According to PBE0-D3(BJ)//ωB97X-D3(BJ), the gas-phase reaction SiF₃CH₃ + HF → SiF₄ + CH₄ has a 298 K reaction enthalpy of -118.7 kJ mol⁻¹.
At the hybrid DFT (HSE06) level, the (N_O–Ta_Hf) defect complex in HfZrO₄ [Pc] (polar orthorhombic phase, Hf and Zr in alternate (001) planes, charge +1, spin 1/2, on the O site with 2 Hf and 1 Zr at a mean 2.11 Å, about C1 symmetry, nucleus: Ta with 1 N at 2.00 Å and 6 O at 2.01 to 2.17 Å, part of the defect, 2.0 Å from the atom with the most spin) (remark: transition-metal guests' couplings missed their lab check; this charge is never the stable one; the isotropic part lacks core polarization; in a test radical the isotropic part was over 25% off the all-electron value) shows a dipolar hyperfine coupling constant of ¹⁸¹Ta (T in A∥ = a_iso + 2T) of 2.37 MHz.